Compound & Symmetry & Case & Functional & Ionization potential (IP) [eV] \\
\hline
magnesium tin nitride(11$\bar{2}$0) surface & R3m & 10.1 Å thick layer & GGA-PBE & 4.87 \\